{"compound": "amorphous SiO₂ surface model (OH coverage = 4.1 nm⁻²)", "system": "band of the N-C stretch of CH3 bonded to N (mixed with the N-C stretch of CH2 bonded to C and N; the highest in wavenumber of 3 such; one mode per cell) at the reacting site after the step O-H* + Hf(NEtMe)4 → O-Hf(NEtMe)3* + HNEtMe, cell area 1.5 nm²", "method": "rev-vdW-DF2", "remark": "not checked against measurements; one small patch, and a learned potential made the glass; the product may have lower forms", "integrated IR absorption intensity per cell, polarised along the surface normal [km/mol]": 16}